DFT results

We ran r2SCAN+D3(BJ) on RbLi3O2 (P-3m1) (remark: doubtful: it includes the strain energy of another functional's geometry) and found that its E_form is -1.48 eV/atom. We ran PBE on Ta6CN5 (P2/m) (at 6 GPa) and found that its average DOS within approximately ±0.4 eV of the Fermi level is 0.370 states/eV per atom. When Ge3SiO8 (Cmmm) is calculated with r2SCAN+rVV10, the E − E(Immm ordering) is -3.402 meV atom⁻¹. When HfZr3O8 (R-3m) is calculated with SevenNet-0 (machine-learned potential), the bulk modulus is 229 GPa. When an isolated sheet of BAs is calculated with LDA (remark: without LO-TO splitting), the highest Γ-point phonon frequency is 850 cm^-1. When VB2 (P6/mmm) (keeping the NbB2 lattice) is calculated with PBE, the calculated bandgap energy is 0.00 eV. In the lab, unstrained VB2 (P6/mmm) shows a band gap of 0 eV (a metal, no gap). We ran PBEsol on Co2FeAl (Cmmm) (Cmmm-type order, 50% pairs of dissimilar atoms) and found that its atomic volume is 11.2 Å³ per atom. When ideal beta-cristobalite GeO2 ((110)-plane biaxial strain: +2%) is calculated with PBE+D3(BJ), the calculated bandgap energy is 2.07 eV. Experiment gives unstrained GeO2 (rutile, P42/mnm) a band gap of 4.68 eV.